Computed values

With r2SCAN+rVV10, we obtain for the band of the antisymmetric Mo-O stretch of O bonded to two Al and Mo (mixed with the skeletal bend at Al bonded to six O; 2 modes per cell) at the reacting site after the step O-H* + (O)2MoF4* → (O)3MoF3* + HF (earlier: MoF6 binds at O-H and loses F as HF, then the grafted group loses F as HF to another O-H) on hydroxyl-covered (0001) face of alpha-Al$_{2}$O$_{3}$ with 15.3 bridged OH groups/nm² (1.4 nm² cell) (remark: not checked against measurements; the product may have lower forms; less sure, as it couples to atoms that were held) an IR intensity per cell with the field normal to the surface of 6.9 km/mol.

Calculations on the band of the antisymmetric N-H stretch of weakly hydrogen-bonded NH2 bonded to Si (5 modes per cell) at the reacting site after the step N-H* + MoF6 → N-MoF5* + HF on β-Si$_{3}$N$_{4}$(0001) with NH$_{2}$ and NH coverages of 6.0 and 6.0 nm⁻² (1.5 nm² cell) with rev-vdW-DF2 (remark: not checked against measurements; other bonds also changed, which the equation doesn't show; the product may have lower forms) yield an IR intensity per cell with the field normal to the surface of 14 km/mol.

With r2SCAN+rVV10, we obtain for the band of the skeletal bend at C bonded to three C and Ru (the 3rd highest in wavenumber of 3 such; 2 modes per cell) at the reacting site after the step Ru(dmbd)(CO)3 → Ru(dmbd)(CO)2* + CO* (dmbd = 2,3-dimethylbutadiene) on bare W(110) (1.1 nm² cell) (remark: not checked against measurements; the product may have lower forms) an IR intensity per cell with the field normal to the surface of 1.2 km/mol.

With r2SCAN+rVV10, we obtain for the band of the C-H stretch of CH2 bonded to C and N (the lower in wavenumber of 2 such; one mode per cell) at the reacting site after the step O-H* + SiMe3(NEt2) → O-SiMe2(NEt2)* + CH4 on hydroxylated (101) face of α-cristobalite SiO$_{2}$ with 4.9 OH nm⁻² present as single silanols (1.6 nm² cell) (remark: not checked against measurements; the product may have lower forms) an IR intensity per cell with the field normal to the surface of 7.6 km/mol.

With GGA-PBEsol, we obtain for the band of the bend of GeH bonded to Ge and two Si (2 modes per cell) at the reacting site before the step Br* + H* → HBr(g) (at the two atoms of one dimer (Ge-Br and Ge-H)) on H/Si(001)-(2×1) (fully covered apart from the reacting sites) (2.4 nm² cell) (remark: not checked against measurements) an IR intensity per cell with the field normal to the surface of 0.0 km/mol.

With r2SCAN+rVV10, we obtain for the band of the antisymmetric C-H stretch of CH3 bonded to N (mixed with the C-H stretch of CH3 bonded to N; the 2nd highest in wavenumber of 3 such; 9 modes per cell) at the reacting site after the step Ti(NMe2)4 → Ti(NMe2)3* + NMe2* on pristine Ir(111) slab (1.0 nm² cell) (remark: not checked against measurements; the product may have lower forms) an IR intensity per cell with the field normal to the surface of 36 km/mol.

Calculations on the band of the C-H stretch of CH bonded to two C and Ru (4 modes per cell) at the reacting site after the step O-H* + Ru(EtCp)(dmpd) → O-Ru(EtCp)* + Hdmpd (dmpd = 2,4-dimethylpentadienyl) on hydroxylated monoclinic HfO2(-111), with 2.3 terminal OH and 2.3 bridging OH per nm² (1.3 nm² cell) with GGA-PBEsol (remark: not checked against measurements; the product may have lower forms) yield an IR intensity per cell with the field normal to the surface of 2.0 km/mol.

Calculations on the band of the bend of OH bonded to Hf and Zr (the higher in wavenumber of 2 such; one mode per cell) at the reacting site after the step O-H* + HfCl4 → O-HfCl3* + HCl on hydroxylated m-ZrO$_{2}$($\bar{1}$11) with 4.5 bridging OH/nm² (1.3 nm² cell) with GGA-PBEsol (remark: not checked against measurements; the product may have lower forms; rough, from few k-points) yield a total in-plane IR intensity per cell (both components added) of 85 km/mol.